When orthorhombic ScGe3(001) surface in #63 (7.6 Å film) is calculated with HSE06 (remark: doubtful), the E_vac − E_F is 4.36 eV.
When hexagonal Zr6GeBi2(10-10) surface in #189 (13.2 Å film) is calculated with HSE06, the E_vac − E_F is 3.73 eV.
When a neutral Bi interstitial in trigonal BaPtBiO6 in #149 (27-atom cell, from the pure elements) is calculated with HSE06 (remark: doubtful: it includes the strain energy of another functional's geometry), the E_f is -4.95 eV.
We ran HISS on hexagonal HfZrCTe in #186 and found that its N(E) within ~0.4 eV of E_F is 0.207 states/eV per atom.